{"compound": "orthorhombic yttrium tungstate", "method": "r2SCAN", "mean Bader basin volume (Y) [Å³]": 12.8, "mean Bader basin volume (W) [Å³]": 12.1, "mean Bader basin volume (O) [Å³]": 19.9}
{"compound": "Ba3Sr2Au4Zn2", "space_group": "P-3m1", "method": "r2SCAN+rVV10", "states at the Fermi level [per eV per atom]": 0.67}
{"compound": "Mn4Si5O15", "space_group": "P-1", "method": "r2SCAN+U", "net moment [μB per atom]": 0.00}
{"compound": "BaYCuSe3", "space_group": "Cmcm", "method": "r2SCAN+rVV10", "gap slope with pressure [meV/GPa]": -22.8, "calculated gap slope with log volume [eV]": 1.21, "calculated least direct gap slope with log volume [eV]": 0.07, "hydrostatic bulk modulus [GPa]": 52.9}
{"compound": "Sr4PdZn", "space_group": "C2/c", "method": "r2SCAN", "elastic constant (C44) [GPa]": 4.6, "elastic constant (C55) [GPa]": 8.6, "elastic constant (C66) [GPa]": 0.2, "elastic constant (C15) [GPa]": 0.4, "elastic constant (C25) [GPa]": 2.8, "elastic constant (C35) [GPa]": 3.2}
{"compound": "CaIrGa2Al2", "space_group": "Pmma", "method": "r2SCAN", "nearest neighbours (Ir–Al) [Å]": 2.36, "nearest neighbours (Ir–Ga) [Å]": 2.67, "nearest neighbours (Ca–Ir) [Å]": 2.92}
{"compound": "LaAuO3", "space_group": "Pbcm", "method": "r2SCAN", "elastic constant (C44) [GPa]": 61.3, "elastic constant (C55) [GPa]": 41.1, "elastic constant (C66) [GPa]": 46.9}
{"compound": "Hf3Co2Ir", "space_group": "Cmmm", "method": "r2SCAN", "volume [Å³ per atom]": 16.5}